First-principles data

Within PBEsol, an isolated Ge adatom on Cu(110) (remark: the same calculation in r2SCAN+rVV10 missed its lab check on barriers) is found to have a hopping diffusion barrier E_hop along the lowest-barrier direction of 0.305 eV, an activation energy for adatom hopping in the second easiest direction of 1.404 eV and an exchange diffusion barrier with a surface atom of 0.382 eV. a single Ti adatom on Al(111) under 3% of biaxial compression was studied in r2SCAN+rVV10 (remark: not checked against measurements; functionals disagree on its spin), where its hopping diffusion barrier E_hop along the lowest-barrier direction equals 0.074 eV. a single Cr adatom on Rh(100) was studied in RPBE (remark: the same calculation in r2SCAN+rVV10 missed its lab check on barriers; functionals disagree on its spin), where its hopping diffusion barrier E_hop along the lowest-barrier direction equals 0.616 eV.